transition-state theory on rev-vdW-DF2//r²SCAN+rVV10 run on amorphous SiO2 with 4.1 OH per nm², reaction [C2H3O2]* + HfI4 → I* + [C2H3O2]HfI3 at a full inhibitor layer of acetic acid (bound by AcOH + OH* → C2H3O2* + H2O; 3.4 per nm²), less one molecule per cell,, 1.45 nm² cell, gas at 10 Pa (remark: not checked against measurements; one patch of a glass that a learned potential made; the slab has a lower form; with estimated vibrations) finished: log10 of the rate constant of the reaction from the adsorbed state in s⁻¹ (250 °C) = -2.8
transition-state theory on optB88-vdW//r²SCAN+rVV10 run on a-Si₃N₄ with 4.3 NH₂/nm² and 4.3 NH/nm², reaction [C2H3O2]* + MoCl5 → Cl* + [C2H3O2]MoCl4 at a full inhibitor layer of acetic acid (bound by AcOH + NH2* → C2H3O2* + NH3; 4.3 per nm²), surface cell area 1.16 nm², p = 10 Pa (remark: not checked against measurements; an unconfirmed saddle; its edge-sharing tetrahedra may be unusually reactive; one patch of a glass that a learned potential made; the slab has a lower form; with estimated vibrations) finished: log10 of the rate constant of the reaction from the adsorbed state in s⁻¹ (400 °C) = -1.1